Calculated properties

Q: What does ωB97M-V//ωB97X-D3(BJ) give for the gas-phase dissociative ionization e⁻ + Ta(NEt2)2 → Ta(NEt2)⁺ (rearranged) + NEt2 + 2 e⁻ (remark: not checked against measurements; a ground state's spin is unsure)?
A: The 0 K thermochemical limit for the reaction is 10.37 eV.

Q: What does r2SCAN-D4//ωB97X-D3(BJ) give for dissociative electron capture by gaseous CH3CHFCH3 to form atomic hydrogen and CH3CHFCH2⁻ (a loose cluster of fragments) (parent molecule: 2-fluoropropane) (remark: not checked against measurements)?
A: The 0 K thermochemical limit for the reaction is 2.61 eV.